According to PET-MAD-S 1.6 (machine-learned potential), Pb2SSe2Sn [P-3m1, no. 164] has a lowest Γ-point phonon frequency excluding acoustic modes (imaginary reported as negative) of 40.54 cm⁻¹.

According to rVV10, gamma-GaSe [R3m] (-2% uniaxial strain along [1-100]) has a lowest Γ-point phonon frequency excluding acoustic modes (imaginary reported as negative) of 54.19 cm⁻¹.

According to PET-OMat-S (machine-learned potential), CuIn4Ni [P4/mmm, no. 123] (in the NiAgIn4 lattice) has a lowest Γ-point phonon frequency excluding acoustic modes (imaginary reported as negative) of 39.29 cm⁻¹.

At the PET-OMat-S (machine-learned potential) level, Hf6In3Nb2W [Cmmm, no. 65] shows a lowest Γ-point phonon frequency excluding acoustic modes (imaginary reported as negative) of 52.97 cm⁻¹.